{"compound": "LaSnF", "space_group": "P4/nmm", "method": "r2SCAN, for the best-conducting or the mean polarisation", "remark": "above a zero of ε1 at 2.81 eV that is too damped to count", "lowest plasmon excitation energy (polarization-averaged or polarized along the best-conducting direction) [eV]": 8.17}
{"compound": "Sr8BiSb3Se2", "space_group": "C2", "method": "G0W0 with spin-orbit coupling", "computed band gap [eV]": 1.8}